First-principles data

According to DFT-HSE06, the Zn(Ga)-Cl(O) complex in β-gallium(III) oxide (space group C2/m, no. 12) has a pairing energy (energy cost of separating the pair) for (Cl(O)-Zn(Ga))•• formed from Cl(O)• + Zn(Ga)• of 0.18 eV, a pairing energy (energy cost of separating the pair) for (Cl(O)-Zn(Ga))• formed from Cl(O)• + Zn(Ga)× of 0.54 eV and a pairing energy (energy cost of separating the pair) for (Cl(O)-Zn(Ga))× formed from Cl(O)• + Zn(Ga)′ of 0.99 eV. According to PBE0, the Mg(Si)-Al(Si) complex in low quartz (silica) (remark: the host may rearrange around Al_Si–Mg_Si(0); the host may rearrange around Mg_Si(0)) has a pairing energy (energy cost of separating the pair) for (Al(Si)-Mg(Si))× formed from Al(Si)× + Mg(Si)× of 1.99 eV. At the DFT-HSE06 level, Al on B's site next to a vacancy of B in h-BN (space group P63/mmc) (remark: Al_B–v_B(-2) has rearranged away from the named sites; v_B can rearrange into a lower defect) shows a pairing energy (energy cost of separating the pair) for (Al(B)-V(B))′′ formed from Al(B)× + V(B)′′ of 2.19 eV. At the PBE0 level, the V(Sc)-Si(Sc) complex in cubic scandia (space group Ia-3, no. 206) (remark: the host may rearrange around Si_Sc–v_Sc(+1)) shows a pairing energy (energy cost of separating the pair) for (Si(Sc)-V(Sc))• formed from Si(Sc)• + V(Sc)× of 1.11 eV.